First-principles data

Ca2 Mo1 O5(1 0 0) (C2) (film 8.6 angstroms in thickness) was studied in GGA-PBEsol, where its surface energy per unit area equals 0.98 J/m².

Within r2SCAN+rVV10, Ni1 Rh1 Si4(11-20) (R-3m) (film 3.9 angstroms in thickness) is found to have a surface energy per unit area of 1.57 J/m².

The (100) surface of HfPtPd2 (I4/mmm) (7.9 Å film) was studied in HSE12s (remark: doubtful: it includes the strain energy of another functional's geometry), where its surface energy per unit area equals 1.95 J/m².

Cu1 La2 Mg4 Pt1(0 1 0) (Amm2) (film 6.5 angstroms in thickness) was studied in r²SCAN, where its surface energy per unit area equals 1.00 J/m².

Co1 Ga3 La3 Sn2(10-10) (P-62m) (film 6.4 angstroms in thickness) was studied in PET-OMat-S (machine-learned potential), where its surface energy per unit area equals 0.62 J/m².

Al4 As1 P3(11-20) (P3m1) (film 7.8 angstroms in thickness) was studied in HSE, where its surface energy per unit area equals 0.83 J/m².

Al1 Lu1 Pt1(1 0 0) (Pnma) (film 10.0 angstroms in thickness) was studied in r2SCAN+SOC (remark: doubtful: it includes the strain energy of another functional's geometry), where its surface energy per unit area equals 1.60 J/m².

The (100) surface of PdF4 (Fdd2) (6.9 Å film) was studied in DFT-LDA (remark: doubtful: it includes the strain energy of another functional's geometry), where its surface energy per unit area equals 1.13 J/m².

Within PET-MAD-S 1.6 (machine-learned potential), Si2 Ta1 Zr3(1 1 0) (Fmm2) (film 11.3 angstroms in thickness) is found to have a surface energy per unit area of 2.25 J/m².

The (100) surface of YGa4 (Imma) (4.4 Å film) was studied in r2SCAN+SOC (remark: doubtful: it includes the strain energy of another functional's geometry), where its surface energy per unit area equals 0.91 J/m².

Within MS-B86bl, the (110) surface of Zr4AuAg (P4/mmm) (9.2 Å film) (remark: doubtful: it includes the strain energy of another functional's geometry) is found to have a surface energy per unit area of 1.75 J/m².

Within r²SCAN, La4 Mg3 Y1(1 1 0) (P4/mmm) (film 8.2 angstroms in thickness) is found to have a surface energy per unit area of 0.82 J/m².

Cd1 Mg1 Se1 Te1(11-20) (R3m) (film 11.0 angstroms in thickness) was studied in HSE, where its surface energy per unit area equals 0.29 J/m².

Nb1 Si1 Zr1(0 1 0) (Pnma) (film 3.6 angstroms in thickness) was studied in PET-OMAD-S (machine-learned potential), where its surface energy per unit area equals 2.33 J/m².

Cl2 Fr1 I1(11-20) (R-3m) (film 9.5 angstroms in thickness) was studied in SG4, where its surface energy per unit area equals 0.05 J/m².

Bi1 Ca1 I1 O2(1 1 0) (Cmcm) (film 15.7 angstroms in thickness) was studied in DFT-LDA (remark: doubtful: it includes the strain energy of another functional's geometry), where its surface energy per unit area equals 0.89 J/m².

The (10-10) surface of WCo5 (P-62m) (11.3 Å film) was studied in GGA-PBEsol, where its surface energy per unit area equals 3.31 J/m².

Within MS0, Al3 Rh1(11-20) (P6_3/mmc) (film 4.3 angstroms in thickness) (remark: doubtful: it includes the strain energy of another functional's geometry) is found to have a surface energy per unit area of 1.49 J/m².

The (010) surface of IrSn4 (Ccce) (23.0 Å film) was studied in r²SCAN, where its surface energy per unit area equals 0.66 J/m².

Within HSE, Ag1 Au2 Nb1(11-20) (R3m) (film 8.7 angstroms in thickness) (remark: doubtful: it includes the strain energy of another functional's geometry) is found to have a surface energy per unit area of 1.31 J/m².

Within GGA-PBEsol, the (001) surface of WCo8 (I4/mmm) (3.5 Å film) is found to have a surface energy per unit area of 3.11 J/m².

In2 Rh1(1 1 1) (Fm-3m) (film 10.9 angstroms in thickness) was studied in mBEEF (remark: doubtful: it includes the strain energy of another functional's geometry), where its surface energy per unit area equals 0.81 J/m².

Within HSE, Co2 Sc7 Se2(0 1 0) (Imm2) (film 13.8 angstroms in thickness) (remark: doubtful: it includes the strain energy of another functional's geometry) is found to have a surface energy per unit area of 1.84 J/m².

Within r2SCAN+SOC, Au2 Ti1 Zn2(0 0 1) (Cmcm) (film 8.6 angstroms in thickness) is found to have a surface energy per unit area of 1.34 J/m².